CuAlTe2 [R-3m] by PET-MAD-S 1.6 (machine-learned potential) → heat of formation -0.2 eV per atom
Ga4PAsSb2 [#40] by DFT-LDA → density ρ 5.407 g/cm^3, mean nearest-neighbour (NN) spacing 2.422 angstrom, unit cell dimension a 8.189 angstrom, lattice parameter b 8.190 angstrom, unit-cell edge length c 11.51 angstrom, Ga-site bond length averaged over the 4 nearest neighbours 2.506 angstrom